Calculated properties

formula  symmetry  functional  calculated band gap E$_g$ [eV]
orthorhombic C$_{14}$H$_{20}$CaO$_2$  Fdd2  HSE  5.01
rhombohedral Cs$_3$K$_3$HgF$_8$  R-3m  HSE  5.17
monoclinic C$_6$H$_7$BrO$_4$  P2$_1$  r2SCAN+rVV10  4.20
hexagonal GdHS  P6$_3$/mmc  HSE  2.86
Bi2InO4F  C2/m  HSE  3.39
rhombohedral Cs$_2$KAu$_3$Bi$_2$  R-3m  HSE  1.50
trigonal GeSi$_7$O$_{16}$  P3$_1$21  GW (G0W0 from r2SCAN)  9.26
Ca2PaPuAs4  P2/m  HSE  0.09